Crystal	Symmetry	System	Functional	Remark	Result
rock-salt lead monoselenide	#225	magnesium-on-lead substitution	DD-RSH-CAM	this method missed its lab check	only stable charge state 0.00 e
wurtzite gallium mononitride	-	pair made of a lithium-on-gallium substitution and the hydrogen interstitial, charge 0, spin 1/2, about Cs symmetry, nucleus: Ga with 4 N at 1.94 to 1.95 Å, 4.76 Å from the atom with the most spin, mean of 2 alike	DFT-HSE06	-	e²qQ/h for ⁶⁹Ga -3.53 MHz; asymmetry of the EFG tensor 0.89; N↑ − N↓ in the atom's Voronoi cell 0.002 electrons; net p-electron spin within the atom's projector augmented-wave sphere 0.003 electrons; d-orbital spin population in the atom's PAW sphere 0.001 electrons